{"formula": "monoclinic HfO2", "sg": "P21/c", "case": "W on Hf's site next to a vacancy of O, charge -1, spin 3/2, on the O site with 3 Hf at a mean 2.08 Å, about C1 symmetry, nucleus: O with 1 W at 2.02 Å and 2 Hf at 2.02 to 2.09 Å, 2.02 Å from the atom with the most spin", "xc": "r2SCAN on HSE06 geometries", "quadrupole coupling eQVzz/h of ¹⁷O [MHz]": -1.71, "net spin on the atom (in its Voronoi cell) [electrons]": 0.121}
{"formula": "corundum (alumina)", "case": "Cd(Al), charge +1, spin 1, about C3 symmetry, nucleus: O with 3 Al at 1.84 to 1.96 Å and 1 Cd at 2.04 Å, 2.8 Å from the atom with the most spin, mean of 3 alike", "xc": "r2SCAN on HSE06 geometries", "quadrupole coupling eQVzz/h of ¹⁷O [MHz]": -4.49, "net spin on the atom (in its Voronoi cell) [electrons]": 0.215}